Simulation summary

When SrNdON in P4/mmm (temperature: 600, doping: 20) is calculated with r2SCAN, the conductivity mass with 10²⁰ electrons per cm³ at 600 K is 0.32 mₑ, the complexity factor with 10²⁰ electrons per cm³ at 600 K is 2.8, the peak power factor with electrons at 600 K for 10 fs along the best axis is 25.0 μW/(cm K²), the conductivity mass with 10²⁰ holes per cm³ at 600 K is 0.43 mₑ, the complexity factor with 10²⁰ holes per cm³ at 600 K is 3.4 and the peak power factor with holes at 600 K for 10 fs along the best axis is 49.1 μW/(cm K²).